formula & space group & functional & result \\
\hline
orthorhombic CdYCsTe$_{3}$ & Cmcm & DFT-PBE & mass density 5.071 g/cm3; mean nearest-neighbour distance 3.069 angstrom; unit cell dimension a 4.550 angstrom; b-axis length 17.36 angstrom; cell length c 11.89 angstrom; mean nearest-neighbour (NN) distance of tellurium for a coordination number of 3 3.012 angstrom \\
monoclinic SnSi$_{2}$O$_{6}$ & C2 & DFT-PBEsol & mass density 3.533 g/cm3; mean nearest-neighbour distance 1.662 angstrom; unit cell dimension a 9.198 angstrom; b-axis length 4.869 angstrom; cell length c 5.687 angstrom; conventional unit-cell parameter β 90.69 deg \\
orthorhombic Ni$_{4}$CoGd & Cmmm & DFT-PBEsol & mass density 9.484 g/cm3; mean nearest-neighbour distance 2.451 angstrom; unit cell dimension a 4.885 angstrom; b-axis length 8.278 angstrom; cell length c 3.905 angstrom; mean nearest-neighbour (NN) distance of nickel for a coordination number of 6 2.405 angstrom \\
hexagonal Y$_{3}$LiS$_{3}$Te$_{2}$ & P-62m & DFT-PBEsol & mass density 3.073 g/cm3; mean nearest-neighbour distance 2.539 angstrom; unit cell dimension a 9.554 angstrom; cell length c 4.272 angstrom; mean nearest-neighbour (NN) distance of tellurium for a coordination number of 3 2.962 angstrom \\